Simulation summary

Calculations on atomic O adsorbed on Cu(111) with rev-vdW-DF2 yield a shortest interfacial O–Cu bond, adsorbate O to surface Cu of 1.89 Å.